{"compound": "Cr3Si-type V₃Pt", "system": "Ga on the Pt site (Ga_Pt), 1/8 substitution", "method": "r²SCAN", "cell length a [Å]": 4.778, "mean distance between the dopant and its 12 nearest neighbours [Å]": 2.639, "lattice volume change on a per-atom basis [%]": -0.323}